Calculated properties

Compound, Space group, Theory, Energy of formation [eV/atom]
Co3NiIr2, P-62m, r2SCAN, 0.0